First-principles data

| crystal | space group | theory | formation enthalpy [eV atom⁻¹] |
|---|---|---|---|
| V2Ru5Ir | Amm2 | r2SCAN | -0.21 |